Crystal  System  Functional  Remark  Result
mono-Cl-terminated Si(100)-(2×1) (one Cl bonded to each dimer atom)  etch step (*Si)2SiCl2 → the surface without it + SiCl2(g) (SiCl2 leaving; once the site has reacted with 1 HCl), 1.18 nm² cell  transition-state theory on HSE06-D3(BJ)//r2SCAN+rVV10 with a ωB97M-V cluster correction  r2SCAN+rVV10 missed its lab check on barriers; includes the strain of a crowded layer; the products lie above the transition state  log10 of the rate constant for crossing the barrier (in s⁻¹) at 25 °C -30.1; log10 of the rate constant for crossing the barrier (in s⁻¹) at 250 °C -11.3; log10 of the rate constant for crossing the barrier (in s⁻¹) at 600 °C -1.3
(2×1)-reconstructed Ge(100) surface with each dimer atom capped by a single H  etch step (*Ge)2(*GeH)GeH + HF(g) + NH3(g) → (*Ge)2(*GeH)GeF + H2(g) + NH3(g) (HF replacing H, with NH3 as the proton's relay), 1.28 nm² cell  transition-state theory on HSE06-D3(BJ)//r2SCAN+rVV10  r2SCAN+rVV10 missed its lab check on barriers  base-10 logarithm of the first-order rate constant in s⁻¹ for reaction of the adsorbed reactant at 25 °C -8.6; base-10 logarithm of the first-order rate constant in s⁻¹ for reaction of the adsorbed reactant at 250 °C 0.6; base-10 logarithm of the first-order rate constant in s⁻¹ for reaction of the adsorbed reactant at 600 °C 5.5